tetragonal Mg2AgGa9 in P4/mmm, no. 123
functional: r²SCAN
states at the Fermi level per eV per atom of its element (Ag 4d): 0.065
states at the Fermi level per eV per atom of its element (Ga 4s): 0.11
states at the Fermi level per eV per atom of its element (Ga 4p): 0.24

LaCu4Al6 in P-6m2
functional: r²SCAN
interband ε2 (0.5 eV): 60
interband ε2 (0.75 eV): 55
interband ε2 (1 eV): 44
interband ε2 (1.25 eV): 41
interband ε2 (1.5 eV): 44
interband ε2 (2 eV): 31

tetragonal Pd9PtSb2 in P4/mmm, no. 123
functional: r²SCAN
reflectance (450 nm): 62 %
reflectance (550 nm): 65 %
reflectance (633 nm): 63 %
reflectance (650 nm): 64 %

cubic CrAsS in P2_13, no. 198
functional: r2SCAN + spin-orbit coupling
spin magnetisation: 0.66 T

YScCo2Ge2 in P-3m1
functional: r²SCAN
nearest neighbours (Co–Ge): 2.46 Å
nearest neighbours (Sc–Co): 2.64 Å
nearest neighbours (Y–Ge): 3.05 Å

hexagonal ordered LiBaSb0.5P0.5 in P-6m2, no. 187
functional: r2SCAN+rVV10
hole mass (in the ab plane): 0.38 m_e
hole mass (along c): 0.90 m_e

cubic Ca8PtN4 in F-43m, no. 216
functional: r²SCAN
mean Bader charge (Ca): 1.35 e
mean Bader charge (Pt): -1.78 e
mean Bader charge (N): -2.06 e

Rb3NdAc2S6 in C2/m
functional: r2SCAN+rVV10
hole mass (along a): 1.4 m_e
hole mass (along b): 1.4 m_e
hole mass (normal to the ab plane): 4.2 m_e

C14 YOs2 in P63/mmc
functional: r²SCAN
electrons per atom (filled shells, Y 4d): 2.2
band centre from the Fermi level (filled shells, Y 4d): -2.68 eV
electrons per atom (filled shells, Os 5d): 6.9
band centre from the Fermi level (filled shells, Os 5d): -3.00 eV

hexagonal PtPb
functional: r²SCAN
states at the Fermi level per eV per atom of its element (Pt 5d): 0.30
states at the Fermi level per eV per atom of its element (Pb 6s): 0.12
states at the Fermi level per eV per atom of its element (Pb 6p): 0.43

tetragonal La4Pd3Bi8 in P-4m2, no. 115
functional: r2SCAN+rVV10
mean interband ε2 from 800 to 2500 nm: 32

orthorhombic C12H12NaO12Sm in C222_1, no. 20
functional: r2SCAN+rVV10
nearest neighbours (H–O): 0.97 Å
nearest neighbours (H–C): 1.08 Å
nearest neighbours (C–O): 1.25 Å
nearest neighbours (C–C): 1.38 Å
nearest neighbours (Na–O): 2.31 Å
nearest neighbours (Sm–O): 2.33 Å